adsorbed W monomer on I-modified Pt(111) (¼ ML I)
functional: DFT (PBEsol)
remark: it has partly or wholly broken a bond of the surface; the added element's arrangement is assumed
distance to the nearest Pt atom (at the easiest hop's saddle): 2.35 Å
height above the clean surface's outermost atom (at the easiest hop's saddle): -0.48 Å
Bader charge (at the easiest hop's saddle): 1.25 e
magnitude of its Hirshfeld spin moment (at the easiest hop's saddle): 0.00 μB